Calculated properties

With HSE06 ΔSCF on r²SCAN+rVV10 geometries, we obtain for a C atom (in C8H25MoN4; bonded to 3 H and N; one of 8 alike) of reacted Mo(NMe2)4 (turned into C8H25MoN4 (with H from the slab, on O)) on non-crystalline SiO2 carrying 4.1 OH per nm² of surface (surface coverage 0.69 nm⁻²) (remark: not checked against measurements; one small patch, and a learned potential made the glass; the surface is metastable, as it has a lower form; other products may be lower) a core-level C 1s binding-energy shift (relative to C bonded to 3 H and N in gaseous Mo(NMe2)4) of -0.30 eV.